First-principles data

crystal & space group & case & theory & result \\
\hline
HfFe$_6$Ga$_6$ & Immm, No. 71 & neutral Vac$_\text{Ga}$ (site 1 of 3), 26-atom host supercell & r2SCAN & electronic DOS in a window of about ±0.4 eV centered on the Fermi energy 0.489 states/eV per atom; spin polarization near the Fermi level -13.41 %; net μ$_{spin}$ per cell 26.48 Bohr magnetons; max. atomic spin moment m$_s$ 2.510 Bohr magnetons \\
Ti$_2$TaSn & P4$_2$/mmc, No. 131 & - & r2SCAN+SOC & electronic DOS in a window of about ±0.4 eV centered on the Fermi energy 1.314 states/eV per atom \\